First-principles data

| compound | system | functional | remark | formation energy (charge 0) [eV] | formation energy (charge -2) [eV] |
|---|---|---|---|---|---|
| O interstitial in amorphous InGaZnO$_4$ (cooling rate 3 K/ps) | averaged over sites, Fermi level at E$_C$, chemical potential from ½O$_2$ | DFT-HSE06 | a learned potential made the glass; not checked against measurements, and a related check on crystals missed | 1.00 | -0.89 |